Simulation summary

formula, case, functional, mean distance from H to 2 Al neighbours (for the defect's H) [Å]
AlN, "complex formed by Hf replacing Al and H at an interstitial site (Hf_{Al}–H_{i}), defect charge 0, Cs point symmetry", HSE06 at r2SCAN's lattice, 1.816